Calculated properties

- Th3RhAl5 in P-62m, #189: DFT-r2SCAN magnetization M 0.00 μB per atom
- NbP4 in C2/c, #15: DFT-r2SCAN crystallographic density Dx 4.13 g/cc, cohesive energy 4.42 eV/atom, total DOS at the Fermi energy 0.38 per eV per atom
- tungsten diboride in Pmmn, #59: phonons alone in PBEsol, at 300 K electron λ_mfp(300 K) 23.1 nm
- PdAsSe in P213: r2SCAN+rVV10 heat of formation -0.40 eV/atom
- BaB2S4 in P4/nbm, #125, temperature: 300: Boltzmann equation in r2SCAN r2SCAN BTE lattice thermal conductivity at 300 K, averaged over x, y and z 8.23 W/(m·K)
- thortveitite-type dizinc pyrophosphate: DFT-HSE06 heat of formation -2.10 eV/atom [experiment: Zn2P2O7 (C2/c): formation enthalpy = -600 kcal/mol (single crystal, 298.15 K)]
- Ac2BiTe in R-3m, #166: DFT-r2SCAN heat of formation -1.56 eV/atom
- PdBi in P6_3/mmc, #194: DFT-PBEsol ρel-ph (T = 300 K, lowest-resistivity direction) 10.47 micro-ohm cm, electrical resistivity anisotropy ratio (max/min) 1.29, phonon contribution to the electrical resistivity at 77 K (Ziman formula) 2.46 micro-ohm cm, relative temperature coefficient of the electron-phonon resistivity, d(ln ρ)/dT, at 300 K 0.34 % per K, Drude relaxation time at 300 K 8.8 fs, Drude plasma frequency ωp from PBEsol 7.02 eV
- K6PdTe2 in Immm, #71: r2SCAN+rVV10 heat of formation -0.75 eV/atom
- Ho3O4Cl in C2/m, #12: r2SCAN+D4 (remark: 4f moments left out) magnetization M 0.00 μB per atom
- Ca2LuAsO6 in R-3, #148: DFT-r2SCAN static dielectric constant ε0 21.8
- LiPH2Se2 in C2/m, #12: DFT-HSE06 calculated bandgap energy 2.51 eV
- KInC4 in P6/mmm, #191: r2SCAN+rVV10, from the optical spectrum conduction-electron plasma energy 3.10 eV
- YCoB4 in Pbam, #55: DFT-r2SCAN magnetization M 0.00 μB per atom
- Ru2AlSi in Fm-3m, #225: DFT-r2SCAN intrinsic resistivity at 300 K 5.7 micro-ohm cm
- Ba2TiSiO6 in Cm, #8: DFT-HSE06 calculated min. direct gap 5.43 eV
- Sr3Al2O5Te in P2_13, #198: r2SCAN with independent particles and HSE06's gap, where absorption reaches 1 per μm photon energy at α = 1 × 10⁴ cm⁻¹ 3.49 eV
- Li6PCl3 in P-6m2, #187: DFT-r2SCAN heat of formation -1.50 eV/atom
- LaRuGe3 in I4mm: DFT-PBEsol intrinsic resistivity at 300 K 25.1 micro-ohm cm
- Cs2CdH4 in I4/mmm, #139: DD-RSH-CAM with spin-orbit coupling calculated bandgap energy 3.63 eV
- AuVO3 in C2/m, #12: DFT-HSE06 calculated bandgap energy 1.37 eV
- RbOsReO8 in I-4, #82: DFT-r2SCAN calculated bandgap energy 2.78 eV
- K3Ba3AsP2 in Imm2, #44: r2SCAN+rVV10 volume per atom 37.3 Å^3/atom
- Li2GaAlO4 in Pc: r2SCAN+rVV10 magnetization M 0.00 μB per atom
- Rb3LuGe3O9 in Pna21: DFT-r2SCAN calculated min. direct gap 3.73 eV
- Ti3NbCN3 in R3m, #160: DFT-PBEsol PBEsol temperature derivative of pressure at constant volume and 300 K 6.17 MPa/K
- MgNiN in P-6m2, #187: r2SCAN+rVV10 solar-weighted absorptance of a planar surface 57 %, −ε1/ε2 at 633 nm 0.00, reflectance at 633 nm 35 %
- LiAlSn2As4 in I-4, gap: G0W0, wavelength: 589, thickness: 100: r2SCAN+rVV10 with independent particles and G0W0's gap, where absorption reaches 1 per μm photon energy at α = 1 × 10⁴ cm⁻¹ 1.54 eV
- chalcopyrite cadmium silicon diarsenide in I-42d, #122, gap: HSE06, wavelength: 589, thickness: 500: r2SCAN+rVV10 with independent particles and HSE06's gap, where absorption reaches 1 per μm photon energy at α = 1 × 10⁴ cm⁻¹ 1.77 eV
- TlInSn2S4 in P2/m, #10: r2SCAN+rVV10 heat of formation -0.45 eV/atom
- Ca2MnH6 in Fm-3m, #225: DFT-r2SCAN volume per atom 9.8 Å^3/atom
- Li2AgGe2 in I4_1/amd, #141: DFT-r2SCAN heat of formation -0.24 eV/atom